compound, space group, case, functional, remark, result
monoclinic IGZO, P2/m, "fluorine interstitial, Ga and Zn ordered in rows, charge +2, spin 3/2, about Cs symmetry, nucleus: Zn with 5 O at 1.95 to 2.24 Å, 4.98 Å from the atom with the most spin, mean of 2 alike", DD-PBE0 on HSE06 geometries, the isotropic part lacks core polarization, ⁶⁷Zn Fermi contact parameter a -8.57 MHz; axial hyperfine parameter b(⁶⁷Zn) (where A∥ = a + 2b) 0.52 MHz
neutral Fe atom interacting with a neutral Ni atom in vacuum, -, "lowest-energy electronic solution found, vs. two non-interacting atoms", scalar-relativistic Hartree-Fock, not checked against measurements, V(r = 0.6 Å) 594.4 eV; V(r = 0.7 Å) 329.5 eV; V(r = 0.8 Å) 194.0 eV; V(r = 0.9 Å) 118.9 eV; V(r = 1 Å) 75.36 eV; V(r = 1.1 Å) 49.62 eV
monoclinic arsenic selenide, C2/m, chlorine interstitial, HSE, -, minimum Cl–Se interatomic distance in charge state +1 2.29 Å; minimum Cl–Se interatomic distance in charge state -1 2.75 Å
"partially I-substituted Ge(111):H (one H per top Ge atom, 7.2 H nm⁻² exchanged for I)", -, "removal of one surface atom as GeI(g), 1.25 nm² supercell", rev-vdW-DF2//r2SCAN+rVV10, not checked against measurements; an upper bound, "removal energy at the easiest site found, with any ligands taken from the surface 3.01 eV"
tetragonal molybdenum disilicide, I4/mmm, "slip by 1/2[11̄1] on the (110) plane, interplanar spacing at the slip plane 2.25 Å, 2% biaxial tensile strain in the slip plane", PBEsol on r2SCAN geometries, not checked against measurements, γ_usf with in-plane atomic positions held fixed and relaxation along the plane normal 2244 mJ/m²
palladium atom replacing tungsten in a free-standing 2H-WS₂ monolayer, -, -, dielectric-dependent range-separated hybrid r2SCAN, -, most stable charge state for EF at midgap 0.00 e; upper end of the range of stable charges 1 e; lowest accessible stable charge state q -1 e
adsorbed N₂ on Ru(0001) with preadsorbed O at 11.8 atoms/nm², -, supercell area of 1.02 nm², rev-vdW-DF2, -, Bader charge on the adsorbate (net) -0.10 e; adsorption-induced work function change -0.14 eV; harmonic ν_max of the adsorbate 2205 cm-1
substitutional N on one Si site 0.4 Å below the Si-terminated NbSi₂(101̄2) surface, -, relaxed N position: off-site, rev-vdW-DF2, -, vertical position of N above the clean surface's outermost atoms -0.19 Å; displacement Δr of N from its nominal lattice site 1.53 Å; d_min(N–Nb) 1.91 Å; Bader charge on N -1.12 e; maximum displacement of the host atoms 0.20 Å
homonuclear pair of neutral titanium atoms in isolation, -, for the lowest-energy unrestricted determinant found, scalar-relativistic PBE0, unlike r2SCAN's, 2M_S at R = 1 Å 2; 2M_S at R = 1.1 Å 2; 2M_S at R = 1.2 Å 2; 2M_S at R = 1.3 Å 2; 2M_S at R = 1.4 Å 2; 2M_S at R = 1.5 Å 2
polar orthorhombic hafnia, Pca2₁, palladium interstitial, DD-RSH-CAM, a lower state may be missing; less sure for a partly filled d or f shell; this method missed its lab check, (0/2-) transition level above the valence band 5.53 eV; (0/2-) transition level below the conduction band 1.57 eV
α-aluminum oxide, -, "carbon interstitial, defects of charge +4 at 1×10²⁰ cm⁻³, 300 K, single-mode relaxation time approximation, no scattering by free electrons or holes", HSE06 (partly with r2SCAN force constants) + T-matrix and Boltzmann transport, the same calculation in r2SCAN missed its lab check on dopants that give free carriers; the defect's scattering is probably a little low, vibrational frequency below which modes carry 50% of the phonon heat flux 3.9 THz; phonon mean-free-path threshold below which 50% of heat conduction occurs 75 nm
"bare (010) surface of NiSi (space group Pnma, b < a and b < c)", -, "C atom (bonded to 2 F, and to 2 Si of the surface) of intact adsorbed CF2, surface concentration Γ = 0.89 nm⁻²", r2SCAN ΔSCF on r2SCAN+rVV10 geometries, "its lab check passed, but had no case like this; the thin slab distorts; the surface is metastable, as it has a lower form; at best metastable, as a reacted form is lower; a bond of the surface opens", C 1s core-electron binding energy (CEBE) from EF on a scale anchored to one measured line 286.94 eV